Formula, System, Functional, Remark, SAM packing density with the lowest energy per adsorbate (2.04 vs 2.56 vs 3.41) [molecules/nm²]
bare α-Al2O3(0001), "ordered monolayer of the thiol C10H5F17S (R-SH → RS* + H*, R = 1H,1H,2H,2H-perfluorodecyl, H* on a surface anion)", BEEF-vdW on rev-vdW-DF2 geometries, "this kind of calculation missed its lab check; at one density or more, a surface atom has sunk, which raises the work function, and another form may be as low", 2.04